- GeSiC in Imm2, +1.5% uniaxial strain along [100]: optB88-vdW (remark: doubtful: the gap is so narrow that the bands may be crossed or inverted) calculated smallest direct gap 0.130 eV
- K₂Ag₂TiS₄ in C222: DFT-PBEsol electron effective mass 0.76 m_e
- CdHgSe₂ in Cm, -1.5% biaxial strain in the (001) plane: DFT-HSE06 calculated band gap 0.7 eV
- cobalt monogermanide in Pnma, -3% biaxial strain in the (010) plane, other dimensions held: vdW-DF-cx density of states within about 0.2 eV of the Fermi level 0.765 states/eV per atom
- Ga₄Bi₃Sb in P4̄3m: mBEEF density of states within about 0.4 eV of the Fermi level 0.092 states/eV per atom, energy of mixing from GaSb and GaBi in the F-43m structure -8.206 meV/atom
- YTiGe in P4/nmm: DFT-HSE06 formation energy -0.8 eV/atom
- TiS in P63/mmc, -0.8% biaxial strain in the (10-10) plane: HISS calculated band gap 0.0 eV
- Sc₂NiAs in Amm2: DFT-HSE06 volume 18 Å³/atom
- NbAl3 in Pm-3m: vdW-DF3-opt2 lowest optical phonon at the zone centre (negative if imaginary) 206.7 cm⁻¹
- CsRbCaBrI₃ in Imm2: HISS volume 47 Å³/atom
- tungsten triselenide in Im3̄, -2% biaxial strain in the (001) plane: DFT-r2SCAN volume 22 Å³/atom
- AgCuCdGeSe₄ in I4̄: DFT-r2SCAN volume 25 Å³/atom